crystal, space group, case, method, remark, result
ferroelectric orthorhombic HfO₂, -, "(v(O)–Zr(Hf)) defect complex, charge +1, spin 1/2, on the O site with 3 Hf at a mean 2.10 Å, about C1 symmetry, nucleus: Zr with 6 O at 2.11 to 2.21 Å, part of the defect and with the most spin", HSE, the electron may be partly the host's own, ⁹¹Zr quadrupole coupling constant CQ -57.1 MHz; asymmetry parameter of the electric-field-gradient (EFG) tensor 0.44; Voronoi atomic spin population ρ 0.281 electrons; spin-up minus spin-down s occupation in the atom's PAW sphere 0.028 electrons; p-projected spin magnetization within the atom's PAW sphere 0.009 electrons; d-projected spin magnetization within the atom's PAW sphere 0.081 electrons
ordered Hf₀.₅Zr₀.₅O₂, No. 7, "(Hᵢ–Ta(Hf)) defect complex, polar orthorhombic phase, Hf and Zr in alternate (001) planes, charge +1, spin 1/2, about C1 symmetry, nucleus: Zr with 7 O at 2.04 to 2.25 Å, 3.46 Å from the atom with the most spin", HSE, "not checked against measurements; this charge is never the stable one; the sign means little, as η is near 1", ⁹¹Zr quadrupole coupling constant CQ -18.5 MHz; asymmetry parameter of the electric-field-gradient (EFG) tensor 0.99
monoclinic ZrO₂, No. 14, "(Ta(Zr)–Sc(Zr)) defect complex, charge -1, spin 1/2, about C1 symmetry, nucleus: Zr with 7 O at 2.06 to 2.26 Å, 3.47 Å from the atom with the most spin", r2SCAN on HSE06 geometries, not checked against measurements, ⁹¹Zr quadrupole coupling constant CQ -22.2 MHz
β-Ga2O3, C2/m, "Li on Ga's site next to Zr on Ga's site, charge +1, spin 1, on the Ga site with 4 O at a mean 1.84 Å and the Ga site with 6 O at a mean 2.00 Å, about C1 symmetry, nucleus: Zr with 6 O at 2.03 to 2.17 Å, part of the defect, 4.85 Å from the atom with the most spin", r2SCAN on HSE06 geometries, "the sign means little, as η is near 1", ⁹¹Zr quadrupole coupling constant CQ -35.8 MHz
α-Al₂O₃, No. 167, "(Zr(Al)–Y(Al)) defect complex, charge -1, spin 1, about C1 symmetry, nucleus: Zr with 6 O at 2.09 to 2.22 Å, part of the defect and with the most spin", r2SCAN on HSE06 geometries, "not checked against measurements; the sign means little, as η is near 1", ⁹¹Zr quadrupole coupling constant CQ -27.1 MHz
ZrSiO4, I41/amd, "vacancy of O next to a vacancy of O, charge -1, spin 1/2, about C2 symmetry, nucleus: Zr with 6 O at 2.23 to 2.32 Å, with the most spin", r2SCAN on HSE06 geometries, not checked against measurements; this charge is never the stable one, ⁹¹Zr quadrupole coupling constant CQ -20.7 MHz
bixbyite In₂O₃, No. 206, "(Oᵢ–Zr(In)) defect complex, charge 0, spin 1/2, on the In site with 6 O at a mean 2.19 Å, about C1 symmetry, nucleus: Zr with 7 O at 2.01 to 2.23 Å, part of the defect, 2.01 Å from the atom with the most spin", HSE, this charge is never the stable one, ⁹¹Zr quadrupole coupling constant CQ 41.7 MHz; asymmetry parameter of the electric-field-gradient (EFG) tensor 0.63; Voronoi atomic spin population ρ -0.022 electrons; spin-up minus spin-down s occupation in the atom's PAW sphere -0.003 electrons; p-projected spin magnetization within the atom's PAW sphere -0.001 electrons; d-projected spin magnetization within the atom's PAW sphere -0.017 electrons
wurtzite AlN, P63mc, "Ca on Al's site next to Zr on Al's site, charge +1, spin 1/2, about C1 symmetry, nucleus: Zr with 4 N at 1.99 to 2.07 Å, part of the defect, 4.73 Å from the atom with the most spin", HSE, -, ⁹¹Zr quadrupole coupling constant CQ -25.6 MHz; asymmetry parameter of the electric-field-gradient (EFG) tensor 0.35; Voronoi atomic spin population ρ 0.000 electrons
C-type Y₂O₃, -, "(v(Y)–Zr(Y)) defect complex, charge -1, spin 1/2, on the Y site with 6 O at a mean 2.28 Å and the Y site with 6 O at a mean 2.28 Å, about C1 symmetry, nucleus: Zr with 6 O at 1.98 to 2.28 Å, part of the defect, 5.71 Å from the atom with the most spin", PBEsol on HSE06 geometries, this charge is never the stable one, ⁹¹Zr quadrupole coupling constant CQ -33.4 MHz; Voronoi atomic spin population ρ 0.000 electrons